Q: What does DFT-r2SCAN give for trigonal Al3PtNi2 (P-3m1)?
A: The real relative permittivity (n² − k²) at 633 nm is 0.35 and the Im(ε) at 633 nm is 6.4.

Task: estimate the DFT-r2SCAN result for tetragonal ReMo4V5 (P4/mmm).
Answer: real relative permittivity (n² − k²) at 633 nm -1.1 and Im(ε) at 633 nm 27

Q: What does DFT-r2SCAN give for BaMg2Ag4Zn (R-3m)?
A: The real relative permittivity (n² − k²) at 633 nm is -17 and the Im(ε) at 633 nm is 13.

Task: estimate the DFT-r2SCAN result for rhombohedral HfScAs2 (R-3m).
Answer: real relative permittivity (n² − k²) at 633 nm 6.5 and Im(ε) at 633 nm 8.7

Q: What does DFT-r2SCAN give for rhombohedral InZn3Ni4 (R-3m)?
A: The real relative permittivity (n² − k²) at 633 nm is -6.2 and the Im(ε) at 633 nm is 12.

Task: estimate the DFT-r2SCAN result for MgAg3Ga3 (R-3).
Answer: real relative permittivity (n² − k²) at 633 nm 3.9 and Im(ε) at 633 nm 31

Q: What does DFT-r2SCAN give for monoclinic Pd2Y2Si (C2/c)?
A: The real relative permittivity (n² − k²) at 633 nm is -2.4 and the Im(ε) at 633 nm is 18.

Task: estimate the DFT-r2SCAN result for monoclinic Au4Mg2Sr3 (C2/m).
Answer: real relative permittivity (n² − k²) at 633 nm -9.9 and Im(ε) at 633 nm 12